ZrV2Al4 in I4/mmm, no. 139; DFT-r2SCAN; bare intraband plasma frequency ħω_p 1.97 eV; minimum unscreened plasma energy over polarizations 1.56 eV; lowest plasmon energy ħω_pl 16.90 eV; solar absorptance of an opaque sample 47 %; visible light transmittance of a 10 nm film 19 %; spectral width of the hyperbolic regime 0.00 eV
SrPt5P2 in Immm, no. 71; DFT-r2SCAN; bare intraband plasma frequency ħω_p 3.20 eV; minimum unscreened plasma energy over polarizations 2.86 eV; lowest plasmon energy ħω_pl 16.30 eV; solar absorptance of an opaque sample 47 %; visible light transmittance of a 10 nm film 33 %; spectral width of the hyperbolic regime 0.00 eV
FrPbSn in P4/nmm, no. 129; DFT-r2SCAN; bare intraband plasma frequency ħω_p 3.60 eV; minimum unscreened plasma energy over polarizations 0.41 eV; lowest plasmon energy ħω_pl 7.89 eV; solar absorptance of an opaque sample 55 %; visible light transmittance of a 10 nm film 42 %; spectral width of the hyperbolic regime 0.77 eV
AgAu6Zn2 in P-62m, no. 189; DFT-r2SCAN; bare intraband plasma frequency ħω_p 6.92 eV; minimum unscreened plasma energy over polarizations 6.79 eV; Q_LSP (−ε′/ε″) at 633 nm 1.5; solar absorptance of an opaque sample 21 %; visible light transmittance of a 10 nm film 38 %; spectral width of the hyperbolic regime 0.00 eV
ReOs3 in P6_3/mmc, no. 194; DFT-r2SCAN; bare intraband plasma frequency ħω_p 5.84 eV; minimum unscreened plasma energy over polarizations 4.55 eV; solar absorptance of an opaque sample 38 %; visible light transmittance of a 10 nm film 23 %; spectral width of the hyperbolic regime 0.00 eV; average interband dielectric loss factor ε″ over the 800–2500 nm band 43
PdAgGa4 in Fddd, no. 70; DFT-r2SCAN; bare intraband plasma frequency ħω_p 7.15 eV; minimum unscreened plasma energy over polarizations 6.70 eV; lowest plasmon energy ħω_pl 13.88 eV; Q_LSP (−ε′/ε″) at 633 nm 0.29; solar absorptance of an opaque sample 29 %; visible light transmittance of a 10 nm film 15 %
Ti6Co2Pt in Immm, no. 71; DFT-r2SCAN; bare intraband plasma frequency ħω_p 1.72 eV; minimum unscreened plasma energy over polarizations 1.26 eV; lowest plasmon energy ħω_pl 14.64 eV; solar absorptance of an opaque sample 41 %; visible light transmittance of a 10 nm film 17 %; spectral width of the hyperbolic regime 0.00 eV
CsCl-type TiCu; DFT-r2SCAN; bare intraband plasma frequency ħω_p 4.23 eV; lowest plasmon energy ħω_pl 7.08 eV; solar absorptance of an opaque sample 44 %; visible light transmittance of a 10 nm film 31 %; average interband dielectric loss factor ε″ over the 800–2500 nm band 33
Co3InGe2 in P6/mmm; DFT-r2SCAN; bare intraband plasma frequency ħω_p 2.99 eV; lowest plasmon energy ħω_pl 15.97 eV; solar absorptance of an opaque sample 46 %; visible light transmittance of a 10 nm film 30 %; average interband dielectric loss factor ε″ over the 800–2500 nm band 39
La2PtSn4 in Amm2; DFT-r2SCAN; bare intraband plasma frequency ħω_p 3.62 eV; minimum unscreened plasma energy over polarizations 2.80 eV; lowest plasmon energy ħω_pl 12.79 eV; solar absorptance of an opaque sample 47 %; visible light transmittance of a 10 nm film 24 %; spectral width of the hyperbolic regime 0.00 eV
EuAg2 in Imma, no. 74; DFT-r2SCAN; bare intraband plasma frequency ħω_p 3.98 eV; minimum unscreened plasma energy over polarizations 3.65 eV; lowest plasmon energy ħω_pl 8.33 eV; Q_LSP (−ε′/ε″) at 633 nm 0.64; solar absorptance of an opaque sample 36 %; visible light transmittance of a 10 nm film 35 %
Pd4Bi3 in I4/mmm, no. 139; DFT-r2SCAN; bare intraband plasma frequency ħω_p 5.34 eV; minimum unscreened plasma energy over polarizations 4.68 eV; lowest plasmon energy ħω_pl 10.37 eV; Q_LSP (−ε′/ε″) at 633 nm 0.58; solar absorptance of an opaque sample 33 %; visible light transmittance of a 10 nm film 26 %
PdPt6Cu in Fm-3m, no. 225; DFT-r2SCAN; bare intraband plasma frequency ħω_p 6.96 eV; Q_LSP (−ε′/ε″) at 633 nm 1.0; solar absorptance of an opaque sample 21 %; visible light transmittance of a 10 nm film 19 %; average interband dielectric loss factor ε″ over the 800–2500 nm band 54
Hf4CoP in P4/mcc, no. 124; DFT-r2SCAN; bare intraband plasma frequency ħω_p 2.84 eV; minimum unscreened plasma energy over polarizations 2.23 eV; lowest plasmon energy ħω_pl 19.08 eV; Q_LSP (−ε′/ε″) at 633 nm 0.02; solar absorptance of an opaque sample 42 %; visible light transmittance of a 10 nm film 27 %
Ba2MgAu3In4 in P-4m2; DFT-r2SCAN; bare intraband plasma frequency ħω_p 4.56 eV; minimum unscreened plasma energy over polarizations 3.89 eV; lowest plasmon energy ħω_pl 10.18 eV; Q_LSP (−ε′/ε″) at 633 nm 0.53; solar absorptance of an opaque sample 38 %; visible light transmittance of a 10 nm film 36 %
Sr6IrAu in C2/m, no. 12; r2SCAN+rVV10; bare intraband plasma frequency ħω_p 2.55 eV; minimum unscreened plasma energy over polarizations 2.42 eV; lowest plasmon energy ħω_pl 4.83 eV; width of the transparency window above the plasmon 0.00 eV; Q_LSP (−ε′/ε″) at 633 nm 0.59; solar absorptance of an opaque sample 43 %